Task: estimate the SevenNet-l3i5 (machine-learned potential) result for a (1 1 0)-oriented MoGeSi surface in I4mm (4.6 Å slab).
Answer: surface energy per unit area 1.2 J m⁻²

Task: estimate the GGA-PBE result for S substituting for F (4-fold site) in SrCdF4 in R-3m (1 in 16).
Answer: total magnetization of the cell 1 Bohr magnetons and largest atomic spin magnetic moment 0.917 Bohr magnetons

Task: estimate the LDA result for a (0001)-oriented D019 Mg0.25Cd0.75 surface (10.0 Å slab) (remark: doubtful: it includes the strain energy of another functional's geometry).
Answer: surface energy per unit area 0.7 J m⁻²

Task: estimate the LDA result for the (11-20) surface of HfMoCN in P3m1 (7.4 Å film).
Answer: average nearest-neighbor distance 2.082 Å, distance between the top and bottom atomic planes of the slab 6.026 Å and shortest interatomic distance 1.971 Å